Calculated properties

an N vacancy near the interface of Si3N4 on the polar faces of GaN (1.8 Å into the amorphous Si3N4 from interface 2, the N face, (000-1), of GaN against Si3N4, at a site bonded to 3 Si) was studied in HISS (remark: one site in one model; a metastable level in HSE06; the same calculation in HSE06 missed its lab check), where its ε(+1/0) − E_VBM, GaN equals 3.42 eV and its ε(0/-1) − E_VBM, GaN equals 1.84 eV.
Within rev-vdW-DF2, the reaction 5/2 Zr(CH3O)(MeCp)2(CH3)(g) + Si2Cl6(g) → ZrSi2(s) + 3/2 ZrCl4(g) + 5 cyclo[C(CH2)CHCHCHCH](g) + 5/4 C2H2(g) + 5/2 CO(g) + 35/4 H2(g) (remark: this method missed its lab check, putting depositions too far uphill) is found to have a ΔE_rxn (electronic) of 17.80 eV, a reaction free energy ΔG(T = 200 °C, pi = 1 bar for each gas) of 5.23 eV, a reaction free energy ΔG(T = 300 °C, pi = 1 bar for each gas) of 3.09 eV and a reaction free energy ΔG(T = 400 °C, pi = 1 bar for each gas) of 0.94 eV.
A C atom (in C2H6N; bonded to 3 H and N; one of 2 alike) of the adsorbed product of the step Zr(NMe2)4 → Zr(NMe2)3* + NMe2* on bare (101̄0) facet of hexagonal wurtzite ZnO (adsorption density 0.75 nm⁻²) was studied in r2SCAN ΔSCF on r2SCAN+rVV10 geometries (remark: its lab check passed, but had no case like this; the product may have lower forms), where its BE(C 1s) relative to E_vac of the surface prior to adsorption (single-line experimental calibration) equals 290.21 eV.
Within HSE06, the Zn_In–Zn_In pair in bixbyite indium sesquioxide (most favourable atomic arrangement for each defect charge) (remark: the pair may not be bound; not checked against measurements) is found to have a change in defect formation energy at -1.5% volumetric strain under hydrostatic deformation, charge state -2, Fermi level at the VBM of -87 meV, a change in defect formation energy at +1.5% volumetric strain under hydrostatic deformation, charge state -2, Fermi level at the VBM of 72 meV, a ΔEf at -2% biaxial strain in the (001) plane, lowest-energy defect orientation, q = -2, EF = E_VBM of -211 meV, a ΔEf at +2% biaxial strain in the (001) plane, lowest-energy defect orientation, q = -2, EF = E_VBM of 15 meV, a formation energy at -1% strain under [110] uniaxial stress relative to the unstrained crystal, charge state -2, energetically most favourable orientation, Fermi level at the valence band maximum of -41 meV and a formation energy at +1% strain under [110] uniaxial stress relative to the unstrained crystal, charge state -2, energetically most favourable orientation, Fermi level at the valence band maximum of -1 meV.
Within PBEsol with a finer k-mesh on r2SCAN+rVV10 geometries, a polar o-phase (Pca21) HfO₂ (001) layer between two grounded Co-terminated CoSi₂ (001) contacts (ferroelectric: 8 cation layers, single domain, electrodes: fluorite-type CoSi₂ strained to the ferroelectric, interfaces: abrupt, polarization reference: cubic fluorite) (remark: the same calculation in HSE06 missed its lab check; the electrode is strained by up to 5.6%) is found to have a Schottky barrier for holes ΦBp (P toward the contact) of 1.39 eV.
Within ωB97M-V//ωB97X-D3(BJ), the gas-phase protolysis HfCl4 + HN(CH3)2 → Hf(N(CH3)2)Cl3 + HCl (remark: this method missed its lab check on activation energies; the saddle lies below the separated products) is found to have an activation enthalpy ΔH‡ at 298 K for the singlet pathway from isolated reactants of 54.9 kJ/mol.
A Ga atom (bonded to 4 O; 2.41 Å from the defect) at an O vacancy (charge +2; the missing O was bonded to 1 In and 2 Ga; nearest metals Ga at 2.4 Å, In at 2.5 Å, Ga at 2.5 Å, In at 3.1 Å and Ga at 3.6 Å) in amorphous indium-gallium oxide (1:2 In:Ga) was studied in LAK on r2SCAN geometries (remark: such values missed their lab check; a learned potential made the glass; includes a lasting rearrangement of the glass), where its ⁷¹Ga C_Q equals 24.3 MHz.
Tc on Ti's site in rutile TiO2 [P42/mnm] (charge -2, spin 3/2, about Cs symmetry, nucleus: Tc with 6 O at 1.97 to 2.06 Å, part of the defect and with the most spin) was studied in HSE06 (remark: this charge is never the stable one), where its Voronoi atomic spin population ρ equals 1.691 electrons, its spin-up minus spin-down s occupation in the atom's PAW sphere equals 0.007 electrons, its spin-up minus spin-down p occupation in the atom's PAW sphere equals 0.005 electrons, its integrated d spin density inside the atomic PAW sphere equals 1.609 electrons and its Nf↑ − Nf↓ in the atom's PAW sphere equals 0.002 electrons.
The V_O–C_Si pair in alpha-quartz silicon(IV) oxide (total magnetic moment 0 μB for q = 0 and 1 μB for q = -1, metastable configuration at q = -1) was studied in HSE06 (remark: such values missed their lab check), where its Franck–Condon relaxation energy in charge state 0 after a vertical transition from charge state -1 equals 2.07 eV, its Huang–Rhys factor in charge state 0, starting from the geometry of charge state -1 equals 72, its ħΩ (charge 0, 0/-1 configuration coordinate) equals 25 meV, its ħΩ (charge -1, 0/-1 configuration coordinate) equals 26 meV and its luminescence band width at 0 K for capture of a hole by the defect with charge -1 equals 0.64 eV.
Within HSE06, Al on Si's site next to Si on N's site in β-Si3N4 [P63/m] (on the N site with 3 Si neighbours at a mean 1.73 Å, net spin 0 μB at charge 0 and 1 μB at charge -1, in a metastable form at charge -1) (remark: one charge is never the lowest (negative U); the pair isn't bound at some charges; such energies were too low in their lab check) is found to have a vertical emission energy for radiative electron capture at charge state 0 of 0.17 eV, an E_opt (vertical), electron photoionization to the conduction band from charge -1 of 2.73 eV, a vertical photoluminescence energy for hole capture at charge -1 of 3.04 eV and a vertical photoionization energy for hole emission from charge state 0 of 5.60 eV.
Within optB88-vdW//rev-vdW-DF2, the reaction AlCpI2* → AlCpI* + I* on Al/Cu-terminated θ-CuAl2(101) (remark: the same calculation in rev-vdW-DF2 missed its lab check; the top lies below the separated reactants or products) is found to have an activation barrier relative to the adsorbed reactant of 0.01 eV and a saddle-point energy with respect to the gaseous reactant of -2.02 eV.
Within RPBE ΔSCF on r2SCAN+rVV10 geometries, a surface Co atom (bonded to 9 Co, and to Cl of the adsorbate; 0.1 Å above the adsorbate-free surface's top heavy atom; one of 4 alike) beside intact adsorbed TaCl5 on adsorbate-free Co (0001) facet (adsorption density 1.19 nm⁻²) (remark: its lab check passed, but had no case like this; its calibration, in a metal, may not carry over; about the mean of a spin-split line) is found to have a BE(Co 2p3/2) relative to the Fermi edge with single-line experimental calibration of 778.07 eV.
Within r2SCAN, a silicon vacancy near the interface of silicon pseudomorphic to Si₀.₇₅Ge₀.₂₅(001) (Si side of interface 1, 2.0 Å in, site bound to 4 Si) (remark: one site in one model; one charge is only metastable; a nearby site is lower; a lower state of another sort isn't counted; the same calculation in HSE06 missed its lab check) is found to have an ε(+2/+1) − E_VBM, Si₀.₇₅Ge₀.₂₅ of -0.27 eV, an ε(+1/0) − E_VBM, Si₀.₇₅Ge₀.₂₅ of -0.17 eV and an ε(-1/-2) − E_VBM, Si₀.₇₅Ge₀.₂₅ of 0.55 eV.
Within rev-vdW-DF2, HCN* dissociation to CH* and N* on the Al/Co-terminated CoAl(110) surface at a preadsorbed Al coverage of 14.3 nm⁻² (slab area 0.91 × 10⁻¹⁴ cm² per cell) (remark: not checked against measurements; the surface itself rearranges) is found to have an energy change of the surface reaction, each species adsorbed on its own of -1.63 eV.
Mg on In's site next to P on In's site in zinc-blende InP [F-43m] (charge 0, spin 1/2, about C1 symmetry, nucleus: In with 4 P at 2.54 to 2.61 Å, 6.43 Å from the atom with the most spin) was studied in HSE06 (remark: the isotropic part lacks core polarization), where its A_iso(¹¹⁵In) equals 121 MHz and its anisotropic ¹¹⁵In hyperfine interaction constant b (A∥ = a + 2b) equals 5.80 MHz.
Within r2SCAN+rVV10, Mg_3 on bare Ge(100)-p(2×2) with tilted (buckled) dimers (energetically preferred 3D or upright adsorption geometry) (remark: the heaped form may be barely stable, or a saddle) is found to have a min. d(Mg–Mg), intracluster of 3.13 Å, a closest contact with a surface Ge atom of 2.61 Å, a Σm_Hirshfeld over the cluster atoms (spin only) of 0.7 μB and a metal–support adhesion energy of the whole cluster, with the free cluster held in its adsorbed shape (positive if bound) of 3.70 eV.
Ni at the [11̄0]-tilt Σ11 (332) symmetric grain boundary in fcc Cu (sitting substitutionally on Cu positions, solute excess counted as 0.83 solute atoms per nm²) was studied in PBEsol + Landauer transport (remark: the same calculation in r2SCAN missed its lab check on pure metals' clean boundaries; the solute hardly binds there; the solute's site lies off the boundary plane; may not be converged), where its additional specific resistance due to the solute equals 0.013 fΩ m², its specific resistance equals 0.195 fΩ m², its mean electron reflection probability equals 18.0 % and its area-normalized Landauer conductance equals 0.9210 ×10¹⁵ S/m².
C2H5 adsorbed on Mo(110) precovered with 1.1 PhMe per nm² (slab area 1.75 × 10⁻¹⁴ cm² per cell) was studied in RPBE//rev-vdW-DF2 (remark: the same calculation in rev-vdW-DF2 missed its lab check on clean surfaces), where its formation energy w.r.t. CH₄(g) + H₂(g) equals 1.46 eV.
In migration by the vacancy mechanism in Ti2AlN [P63/mmc] (on Al's site, paired with a vacancy of Al) was studied in PBEsol on r2SCAN geometries (remark: the same calculation in r2SCAN missed its lab check), where its activation energy of diffusion at a fixed vacancy concentration equals 0.61 eV.
Within rev-vdW-DF2, the decomposition of surface-bound CH₂CNH to surface-bound CHCNH and hydrogen adatom on Pt(111) (remark: this method missed its lab check) is found to have an activation barrier relative to the adsorbed reactant of 0.79 eV and a saddle-point energy with respect to the gaseous reactant of -1.24 eV.
The reaction Si-O + HBr → Si-Br + H-O of one molecule with one Si-O bond in amorphous La2Si2O7 (lowest found in a search over such bonds) was studied in PBE0-D3(BJ) on r2SCAN+rVV10 geometries (remark: barely checked against measurements; a learned potential made the glass; probably about 0.2 eV too low, to judge by coupled cluster on molecules; the search is unsure in glasses with a metal; the molecule may have easier ways to react), where its reaction barrier measured from the free molecule and the empty glass equals 1.15 eV.
gaseous cod (name: 1,5-cyclooctadiene) was studied in binary-encounter-Bethe (BEB) theory on G0W0 levels//ωB97X-D3(BJ) (remark: this method missed its lab check), where its total electron ionization (EI) cross-section maximum equals 21.3 Å².
Within r2SCAN on HSE06 geometries, the point defect K_Ga in gallium mononitride (charge +1, spin 3/2, about Cs symmetry, nucleus: Ga with 4 N at 1.92 to 1.96 Å, 1.96 Å from the atom with the most spin, mean of 2 alike) (remark: a state with opposed spins is lower; the ground state is unsure) is found to have a ⁶⁹Ga quadrupole coupling constant of 18.0 MHz and a Voronoi atomic spin population ρ of -0.005 electrons.
The Lu_Hf–In_Hf pair in monoclinic hafnium dioxide (total magnetic moment 1 μB for q = -1 and 0 μB for q = -2, metastable configuration at q = -2) was studied in HSE06 (remark: one charge is never the lowest (negative U); the pair isn't bound at some charges; such energies were too low in their lab check), where its vertical emission energy for radiative electron capture at charge state -1 equals 3.48 eV.